Ga$_{2}$PN [P4/mmm], biaxial ε$_{∥}$ = -2.4%, (001) plane by DFT-PBEsol => near-Fermi-level density of states (DOS, window half-width ≈ 0.2 eV) 0.376 states/eV per atom, mean Fermi velocity ⟨v$_{F}$⟩ 5.737 10⁵ m/s, ΔE vs. the undeformed cell 15.01 meV atom⁻¹, mean in-plane normal stress in the tension-positive convention -7.943 GPa
W3Mo [Pm-3n] by DFT-r2SCAN (remark: doubtful) => near-Fermi-level density of states (DOS, window half-width ≈ 0.2 eV) 0.383 states/eV per atom
Cr3Co4Ge2 [P-3m1] by DFT-PBEsol => near-Fermi-level density of states (DOS, window half-width ≈ 0.2 eV) 0.903 states/eV per atom, spin polarisation of the electronic states near the Fermi level 24.87 %, shear modulus (VRH average) 75.51 GPa, Young's modulus (Voigt–Reuss–Hill average) 204.4 GPa, elastic tensor component C$_{11}$ 375.6 GPa, elastic tensor component C$_{12}$ 190.4 GPa
GeSiC [P3m1] by DFT-r2SCAN => near-Fermi-level density of states (DOS, window half-width ≈ 0.2 eV) 0.173 states/eV per atom
YScCu$_{2}$Ga$_{2}$ [P$\bar{3}$m1], at a pressure of 3 GPa by rMS-RPBEl => near-Fermi-level density of states (DOS, window half-width ≈ 0.2 eV) 0.435 states/eV per atom
NiAs-type CrS [P63/mmc], on the lattice of NbS by HSEsol => near-Fermi-level density of states (DOS, window half-width ≈ 0.2 eV) 0.306 states/eV per atom, spin polarisation of the electronic states near the Fermi level 72.26 %, maximum local spin moment 3.708 Bohr magnetons; vs experiment: unstrained CrS (C2/c): ordered moment 3.4 μB (for Cr, 77 K)
CaYSn$_{2}$ [Amm2] by DFT (LDA) => near-Fermi-level density of states (DOS, window half-width ≈ 0.2 eV) 0.650 states/eV per atom, mean Fermi velocity ⟨v$_{F}$⟩ 3.744 10⁵ m/s
W2AlC [P63/mmc], -2.25% biaxial strain in the (10-10) plane, other dimensions held by r²SCAN+D3(BJ) => near-Fermi-level density of states (DOS, window half-width ≈ 0.2 eV) 0.593 states/eV per atom, ΔE vs. the undeformed cell 25.44 meV atom⁻¹, mean in-plane normal stress in the tension-positive convention -14.89 GPa
Mg$_{4}$CuGa [I422], (100) in-plane biaxial strain of +3%, no out-of-plane cell relaxation by DFT-HSE06 => near-Fermi-level density of states (DOS, window half-width ≈ 0.2 eV) 0.319 states/eV per atom, ΔE vs. the undeformed cell 10.74 meV atom⁻¹, mean in-plane normal stress in the tension-positive convention 2.762 GPa
HfPdGe [P6$_{3}$mc] by DFT-HSE06 => near-Fermi-level density of states (DOS, window half-width ≈ 0.2 eV) 0.203 states/eV per atom
LiSrZnF6 [P312] by rSCAN => near-Fermi-level density of states (DOS, window half-width ≈ 0.2 eV) 1.040 states/eV per atom
HfTi2Te6 [P-31m], -1% biaxial strain in the (0001) plane by rev-vdW-DF2 => near-Fermi-level density of states (DOS, window half-width ≈ 0.2 eV) 0.483 states/eV per atom
Rb$_{2}$ZnF$_{6}$ [Fm$\bar{3}$m], in the Rb$_{2}$HgF$_{6}$ lattice by MS-PBEl (remark: doubtful: a missing or small moment may come from starting with too little spin, or none) => near-Fermi-level density of states (DOS, window half-width ≈ 0.2 eV) 1.183 states/eV per atom
W$_{2}$Ru$_{3}$Al [P4/mmm], in the Ti$_{2}$Ru$_{3}$Al lattice by optB88-vdW => near-Fermi-level density of states (DOS, window half-width ≈ 0.2 eV) 1.055 states/eV per atom
La4AsTe3 [Cmmm] by DFT-HSE06 => near-Fermi-level density of states (DOS, window half-width ≈ 0.2 eV) 0.391 states/eV per atom
TaTe2 [R3m] by DFT (LDA) => near-Fermi-level density of states (DOS, window half-width ≈ 0.2 eV) 0.919 states/eV per atom, mean Fermi velocity ⟨v$_{F}$⟩ 2.633 10⁵ m/s
NbWSiC$_{3}$ [P3m1] by WC => near-Fermi-level density of states (DOS, window half-width ≈ 0.2 eV) 0.439 states/eV per atom
Ti$_{5}$Ru [Cmmm], uniaxial strain ∥ [100]: +3%, transverse dimensions constant by TM => near-Fermi-level density of states (DOS, window half-width ≈ 0.2 eV) 1.235 states/eV per atom
Ti2SSe3 [Pm], +3% uniaxial strain along [100], other dimensions held by DFT (LDA) => near-Fermi-level density of states (DOS, window half-width ≈ 0.2 eV) 0.266 states/eV per atom
Ba$_{2}$Al$_{3}$Sn [Pmm2] by rSCAN => near-Fermi-level density of states (DOS, window half-width ≈ 0.2 eV) 0.462 states/eV per atom
V$_{4}$Cr [R$\bar{3}$m] by vdW-DF3-opt1 => near-Fermi-level density of states (DOS, window half-width ≈ 0.2 eV) 1.374 states/eV per atom
Ca$_{2}$RhZn$_{3}$ [R$\bar{3}$m] by DFT-PBEsol => near-Fermi-level density of states (DOS, window half-width ≈ 0.2 eV) 0.625 states/eV per atom, shear modulus (VRH average) 34.06 GPa, Young's modulus (Voigt–Reuss–Hill average) 88.84 GPa, elastic tensor component C$_{11}$ 111.7 GPa, elastic tensor component C$_{12}$ 51.03 GPa, elastic tensor component C$_{13}$ 54.77 GPa
TiWSe$_{2}$Te$_{2}$ [P3m1] by rVV10 => near-Fermi-level density of states (DOS, window half-width ≈ 0.2 eV) 0.353 states/eV per atom
LaAg [Cmcm] by optB88-vdW => near-Fermi-level density of states (DOS, window half-width ≈ 0.2 eV) 1.056 states/eV per atom, mean Fermi velocity ⟨v$_{F}$⟩ 2.709 10⁵ m/s